Calculated properties

Calculations on Cd1 S1 Se1 Zn1 (P3m1) with PBE yield a lattice parameter a of 4.107 Å and a unit cell dimension c of 13.58 Å. With r2SCAN, we obtain for the (11-20) surface of Ge4Si3C (R3m) (9.4 Å film) a mean NN distance of 2.212 Å, a height difference between the highest and lowest nuclei in the film of 8.600 Å and a shortest interatomic distance of 1.844 Å. With PBEsol, we obtain for a neutral Cu vacancy in Ti2CuAl (Pmmm) (32-atom cell) a near-Fermi-level density of states (DOS, window half-width ≈ 0.4 eV) of 0.988 states/eV per atom. Calculations on Br1 Cl1 Cs1 Li1 (P4/nmm) with PBE yield a volume per atom of 32.3 Å3/atom. Measurements on KF (Fm-3m) find an ionisation energy of 10.44 eV (photoelectric threshold). Calculations on the (001) surface plane of B1 potassium fluoride (16.0 Å film) with PBE+D4 yield an IP of 6.00 eV. Calculations on the (100) surface plane of As2 Ga3 P1 (Imm2) (6.0 Å film) with PBE yield an IP of 5.13 eV. With HSE06, we obtain for a neutral N self-interstitial in ordered Ge1.5Si1.5N4 (P-6) (28-atom cell) (remark: doubtful) a computed widest DOS gap near the Fermi level EF of 2.452 eV. With PBE, we obtain for the (11-20) surface of Ga2NP (P3m1) (5.3 Å film) an electron affinity (EA) of 4.44 eV. With revPBE, we obtain for Ba1 O6 Pb1 Zr2 (P4/mmm) (remark: doubtful) an orientationally averaged effective hole mass (harmonic average) of 1.727 m0. Calculations on the (100) surface plane of C3 Ge2 Si5 (C2) (11.4 Å film) with PBEsol (remark: doubtful: the cells may differ in a second way, such as a distortion that only some of them made, so their differences needn't come from the stated change) yield a γ_surf of 1.77 J/m². Calculations on the (311) surface plane of SrB6 (strontium hexaboride) (Pm-3m) (5.0 Å film) with r2SCAN yield a mean NN distance of 1.834 Å, a height difference between the highest and lowest nuclei in the film of 4.757 Å and a shortest interatomic distance of 1.611 Å. As measured, ZnSe (cubic, F-43m) has an electron affinity of 4.09 eV. Calculations on the (10-10) surface plane of hexagonal zinc selenide (14.0 Å film) with PBEsol yield an electron affinity (EA) of 4.25 eV.